First-principles data

crystal; symmetry; case; theory; remark; result
BrF₂Na; R-3m; -3.6% biaxial strain in the (0001) plane, other dimensions held; HSE06; -; "average nearest-neighbour interatomic distance 2.060 angstrom; shortest bond length from Na to its first coordination sphere 2.337 angstrom; maximum distance from Na to its first-shell neighbors 2.337 angstrom"
C₈H₁₈N₂O₄; C2/m; at 1.5 GPa; rVV10; without LO-TO splitting; maximum zone-center phonon frequency (no LO-TO splitting) 3067 cm-1
Ge₃Nb₂Si₃Ta; C2; -; SevenNet-l3i5 (machine-learned potential); -; softest optical mode frequency at q = 0 (negative if unstable) 110.6 cm-1
Al₄In₂PSb₅; Cm; -3.6% biaxial strain in the (001) plane; PBEsol; -; mean in-plane stress (negative in compression) -4.448 GPa
CuMg₂O₆Rh; R3; -; SevenNet-l3i5 (machine-learned potential); -; volume 10.3 Å³/atom
AuO₃V; R-3; -; HSE06; -; "onset of the high-absorption region (α ≥ 10/μm) 2.526 eV; R at 589 nm 24.82 %; refractive index n (λ = 589 nm) 2.981; extinction coefficient k at 589 nm 0.106; refractive index n (λ = 193 nm) 1.887; extinction coefficient k at 193 nm 1.430"
CoIr₄; R-3m; -; r2SCAN; -; "cell parameter a 2.701 angstrom; c-axis lattice parameter 32.62 angstrom; mass density 20.02 g/cm³; average nearest-neighbour interatomic distance 2.635 angstrom"
A15 Cr₃Ge; -; -4.5% biaxial strain in the (111) plane; r2SCAN; doubtful: the average over energy may be far from the value at the Fermi level itself, and can even change the other way; average DOS within approximately ±0.2 eV of the Fermi level 0.685 states/eV per atom
CoRuCrO4; Imma; -; PBE+U; -; "cell parameter a 5.673 angstrom; length of lattice vector b 6.118 angstrom; c-axis lattice parameter 8.803 angstrom"
beta-tin monoselenide; Cmcm; +2% uniaxial strain along [001], other dimensions held; mBJ; -; effective mass of electrons 0.22 m_0
sodium cyanamide; C2/m; +1% biaxial strain in the (001) plane; r2SCAN; -; "hole eff. mass (directional harmonic avg.) 2.694 m_0; strain energy E_s 0.788 meV/atom; mean in-plane stress (negative in compression) 0.945 GPa"
Au₄HfMg₃; P4/mmm; -; HSE06; -; volume 18.2 Å³/atom
Pd3CuO; Pm-3m; -; LDA; -; volume 13.2 Å³/atom
HfZrSn2S8; C2/m; -1.2% biaxial strain in the (001) plane; HSE06@PBE; -; computed energy band gap 1.16 eV
Ni2Pd4Cu3Sn3; P3m1; -; revTPSS; -; average DOS within approximately ±0.4 eV of the Fermi level 0.486 states/eV per atom
TaCu5; P4/mmm; -; ADP (force field); -; bulk modulus 188 GPa